Computed values

monoclinic Rb2PbCd2Se4 (space group C2/m), +3% uniaxial strain along [010] / DFT (PBEsol) / total (electronic + ionic) dielectric constant 23.4
monoclinic In3GaAlP5 (space group Cm), at 2 GPa / DFT (PBEsol) (remark: doubtful) / total (electronic + ionic) dielectric constant 12.7
Ba2Cu2Cd2S5 (space group C2/m), +2% uniaxial strain along [001], other dimensions held / DFT (PBEsol) (remark: doubtful) / total (electronic + ionic) dielectric constant 16.6
monoclinic CsAg2Cl2I (space group P2_1/m) / DFT (PBEsol) / total (electronic + ionic) dielectric constant 7.5
tetragonal strontium orthogermanate (space group I4/mmm), +2% biaxial strain in the (001) plane, other dimensions held / DFT (PBEsol) / total (electronic + ionic) dielectric constant 22.8
trigonal YAlWO6 (space group P312) / DFT (PBEsol) / total (electronic + ionic) dielectric constant 23.8
tetragonal BaCu2S2 (space group I4_1/amd) / DFT (PBEsol) / total (electronic + ionic) dielectric constant 14.0
rhombohedral Ba4N2HBr (space group R-3m), +0.75% biaxial strain in the (0001) plane / r2SCAN meta-GGA / total (electronic + ionic) dielectric constant 58.1
tetragonal Al4NP3 (space group P-4m2) / DFT (PBEsol) (remark: doubtful) / total (electronic + ionic) dielectric constant 12.3
triclinic SrCl4 (space group P-1) / r2SCAN meta-GGA / total (electronic + ionic) dielectric constant 8.8
rhombohedral cadmium metastannate (space group R3c) / r²SCAN+D3(BJ) / total (electronic + ionic) dielectric constant 15.5
Mg2ZnCdTe4 (space group Pm), +1.2% biaxial strain in the (001) plane / r2SCAN meta-GGA / total (electronic + ionic) dielectric constant 8.9
tetragonal BaCa3Se4 (space group P4/mmm), at 6 GPa / DFT (PBEsol) / total (electronic + ionic) dielectric constant 13.5
tetragonal In2Se5 (space group I4/m) / DFT (PBEsol) / total (electronic + ionic) dielectric constant 22.3
tetragonal NaGaSe2 (space group I-42d) / r2SCAN meta-GGA / total (electronic + ionic) dielectric constant 8.5
trigonal CsLiPbF6 (space group P312) / r2SCAN meta-GGA / total (electronic + ionic) dielectric constant 5.6
tetragonal CuZn2AlS4 (space group I-42m) / DFT (PBEsol) / total (electronic + ionic) dielectric constant 9.0
CsRbSn2O3 (space group R-3m), at 3 GPa / DFT (PBEsol) (remark: doubtful) / total (electronic + ionic) dielectric constant 9.9
wurtzite beryllia (space group P6_3mc), +2% biaxial strain in the (10-10) plane, other dimensions held / DFT-LDA / total (electronic + ionic) dielectric constant 7.3; vs measured: unstrained BeO (P63mc): static permittivity = 6.5 (298 K)
LiIrS2 (space group P-3m1) / r²SCAN+D3(BJ)-ATM / total (electronic + ionic) dielectric constant 14.2
cubic perovskite CsYbCl3 (space group Pm-3m), +1.6% uniaxial strain along [110] / DFT (PBEsol) / total (electronic + ionic) dielectric constant 9.6
rhombohedral Na2ZnGeCl6 (space group R3) / r2SCAN meta-GGA / total (electronic + ionic) dielectric constant 7.2
CdPbSe2 (space group Pmc21) / SG4 / total (electronic + ionic) dielectric constant 14.7
cubic TaNb3Co4Ge4 (space group P-43m) / r2SCAN meta-GGA / total (electronic + ionic) dielectric constant 30.7